C15 LaCo2 was studied in vdW-DF-C09 (remark: without LO-TO splitting), where its highest-frequency Γ mode without LO–TO splitting equals 253 cm^-1.

YAu5 (P-62m, No. 189) was studied in PET-OMat-S (machine-learned potential), where its isotropic shear modulus μ (Hill approximation) equals 14.48 GPa, its Hill-averaged Young's modulus equals 41.54 GPa, its stiffness matrix element C11 equals 146.1 GPa, its stiffness matrix element C12 equals 106.4 GPa, its stiffness matrix element C13 equals 82.20 GPa and its stiffness matrix element C33 equals 127.9 GPa.